Q: What does ωB97M-V/SMD//B3LYP-D4 give for HBr attack on an InCl₂(H₂O)-SbH₂ cluster representing InSb with In–Sb bond rupture in aqueous medium (with 3 extra waters treated explicitly, 1 mol L⁻¹ preassembled etchant, metal first coordinates the incoming group) (remark: this method missed its lab check; includes the metal's uptake of water; the metal may hold too few waters)?
A: The G(product complex) − G(separated reactants) at 25 °C is -1.9 kJ mol⁻¹.

Q: What does rev-vdW-DF2 give for the (112) facet of tetragonal MoSi₂, Si-terminated, with adsorbed CH (slab area 1.24 × 10⁻¹⁴ cm² per cell) (remark: the surface itself rearranges)?
A: The work function Φ at 4.8 nm⁻² is 4.05 eV, the average QTAIM (Bader) charge per adsorbate at 4.8 nm⁻² is -1.76 e, the work function Φ at 6.5 nm⁻² is 3.90 eV, the average QTAIM (Bader) charge per adsorbate at 6.5 nm⁻² is -1.75 e, the work function Φ at 8.1 nm⁻² is 3.85 eV and the average QTAIM (Bader) charge per adsorbate at 8.1 nm⁻² is -1.76 e.